DFT results

Task: estimate the HISS result for Ba₂CN₂I₂ in C2/m, monoclinic.
Answer: mean electron effective mass 0.74 m_e

Task: estimate the HSE06 hybrid DFT result for the Y₂NiF₈(110) surface in C2/m, monoclinic (5.5 Å thick layer).
Answer: electron affinity 1.66 eV

Q: What does optB86b-vdW give for a neutral vacant Se site (Va_Se) (site 3 of 5) in Sn₃GeS₃Se₅ in P3m1, trigonal (48-atom simulation cell, with respect to the elemental phases) (remark: doubtful: it includes the strain energy of another functional's geometry)?
A: The formation energy is 1.28 eV.

Task: estimate the MS-B86bl result for a neutral Pt vacancy in ScTi2PtN in I4/mcm (30-atom cell, from the pure elements) (remark: doubtful: it includes the strain energy of another functional's geometry).
Answer: formation energy 4.34 eV

Task: estimate the r2SCAN+rVV10 result for the (110) surface of FeNi2 in I4/mmm (3.5 Å film).
Answer: net magnetic moment 1.57 μB/atom

Q: What does r2SCAN meta-GGA give for W2MoGe2Si4 in I4mm?
A: The density of states within about 0.2 eV of the Fermi level is 0.087 states/eV per atom.

Task: estimate the DFT-LDA result for the Co₃Si(010) surface in Cmcm, orthorhombic (7.3 Å thick layer).
Answer: net magnetic moment 0.76 μB/atom

Task: estimate the rVV10 result for HfZr₄Se₁₀ in C2/m, monoclinic.
Answer: volume 26.0 Å³/atom

Q: What does PET-OMAD-S (machine-learned potential) give for Sc₄Pt₂CuZn in C2/m, monoclinic?
A: The volume is 17.1 Å³/atom.

Task: estimate the r2SCAN meta-GGA result for InAuNiSn in P3m1, trigonal.
Answer: density of states within about 0.4 eV of the Fermi level 0.437 states/eV per atom

Q: What does r2SCAN meta-GGA give for Sc substituting for Ag in chalcopyrite AgAlS2 in I-42d (1 in 8)?
A: The substitution energy is -0.09 eV.

Task: estimate the SOGGA result for Sc₃Ir₂Cu in P4/mmm, tetragonal.
Answer: density of states within about 0.4 eV of the Fermi level 0.503 states/eV per atom

Task: estimate the DFT (PBEsol) result for a Cu-for-Zn substitution (Cu_Zn) (site 5 of 6) in Cd₂Zn₆S₅Te₃ in P3m1, trigonal (substituted fraction x = 1/18).
Answer: calculated gap between filled and empty levels 0.000 eV

Q: What does SevenNet-0 (machine-learned potential) give for Cs₂Rb₂TeSe in Imma, orthorhombic?
A: The formation energy is -1.06 eV/atom.

Q: What does DFT-LDA give for Ge substituting for Ga in Ag6ZnGa in P4/mmm (1 in 4)?
A: The density of states within about 0.4 eV of the Fermi level is 0.307 states/eV per atom.

Q: What does N12-SX give for a neutral Se-on-Pd antisite (next to 4 Se and 2 Te) in Pd2TeSe3 in Pc (24-atom cell)?
A: The density of states within about 0.4 eV of the Fermi level is 0.417 states/eV per atom.

Q: What does AM05 give for Hf₂CS in R3m, rhombohedral?
A: The formation energy is -1.39 eV/atom.

Q: What does BEEF-vdW give for Ra₂AuO₃ in Immm, orthorhombic (remark: doubtful: it includes the strain energy of another functional's geometry)?
A: The formation energy is -1.80 eV/atom.

Task: estimate the r2SCAN+D3(BJ)-ATM result for the (110) surface of Nb5Mo3 in P4/mmm (9.1 Å film).
Answer: work function 4.49 eV

Q: What does HISS give for a (110) slab of Ti₂CO (≈8 Å thick, Ti → V substitution at the outermost Ti sites) (remark: doubtful: this k-mesh is coarse for a metal)?
A: The work function is 4.29 eV.

Q: What does BEEF-vdW give for a neutral vacant S site (Va_S) (3-fold site) in V₄PdS₈ in I-4m2, tetragonal (supercell of 26 atoms) (remark: doubtful: the cell, or its vacuum, may be too small for this result)?
A: The density of states within about 0.4 eV of the Fermi level is 0.772 states/eV per atom.

Task: estimate the HSE06 hybrid DFT result for the Cu₂ZrF₈(101) surface in I422, tetragonal (4.7 Å thick layer).
Answer: mean distance to the nearest neighbour 1.919 Å, distance between the film's outermost nuclei 2.351 Å and shortest distance between two atoms 1.868 Å

Task: estimate the DFT (PBEsol) result for PbGe₂F₆ in C2/m, monoclinic.
Answer: lowest optical phonon at the zone centre (negative if imaginary) -29.50 cm⁻¹

Q: What does r2SCAN meta-GGA give for a neutral Mg-on-La antisite in MgLaNO in Pca21 (32-atom cell) (remark: doubtful: the moment doesn't fit the electron count, so bands are partly filled on this k-mesh)?
A: The calculated widest gap near the Fermi level is 1.967 eV and the calculated gap between filled and empty levels is 0.000 eV.